DFT results

Task: estimate the r2SCAN+rVV10 result for NaSbH₂Cl₈ (C2/m).
Answer: average Na Bader charge 0.89 e, average Sb Bader charge 2.36 e, average H Bader charge 0.36 e and average Cl Bader charge -0.50 e

Q: What does r2SCAN give for Ag2Sn (C2/m)?
A: The real part of the dielectric function at 633 nm is -19 and the Im(ε) at 633 nm is 17.

Q: What does r2SCAN+rVV10 shifted to the HSE06 gap give for CH₃Cl (Cmc2₁)?
A: The RI at 589 nm (along a) is 1.55, the index of refraction along b at a wavelength of 589 nm is 1.63 and the refractive index for 589 nm light polarised parallel to the c-axis is 1.64.

Q: What does r2SCAN give for Au₂YCa (P4/mmm)?
A: The ε_2^inter(0.5 eV) is 46, the ε_2^inter(0.75 eV) is 44, the ε_2^inter(1 eV) is 17, the ε_2^inter(1.25 eV) is 8.4, the ε_2^inter(1.5 eV) is 6.6 and the ε_2^inter(2 eV) is 4.4.